{"compound": "HCO on the silicon-terminated (021) surface of C49-phase TiSi2 (lattice parameters a < c < b)", "method": "rev-vdW-DF2", "shortest bond from adsorbate C to surface Si [Å]": 1.87, "shortest bond from adsorbate O to surface Ti [Å]": 2.08, "C-H bond length within the adsorbate [Å]": 1.11, "C-O bond length within the adsorbate [Å]": 1.26}